First-principles data

Crystal, Symmetry, Theory, Calculated E_gap [eV]
CsMo2FeAs3, "P21/m, monoclinic", HSE06 hybrid DFT, 0.00
InGaTe5, "I-4, tetragonal", r2SCAN+rVV10, 1.21
CsNa2Zn3Sb3, "P-6m2, hexagonal", HSEsol, 0.86
Ra2CrWO6, "C2/m, monoclinic", r2SCAN+U+rVV10, 1.27